1. trigonal AlGaInP3 (No. 156): LAK mean electron effective mass 0.19 electron masses
2. tetragonal CaC2, at p = 15 GPa: GGA-PBEsol elastic constant C11 183.5 GPa, elastic constant C12 106.8 GPa, elastic constant C13 26.31 GPa, elastic constant C33 423.6 GPa, elastic constant C44 -4.80 GPa
3. orthorhombic HfSnO4 (No. 65): GGA-PBE formation energy -2.51 eV per atom
4. rock-salt HfN (Fm-3m), at 6 GPa: PET-OMAD-S (machine-learned potential) (remark: without LO-TO splitting) highest zone-center phonon frequency 529 cm⁻¹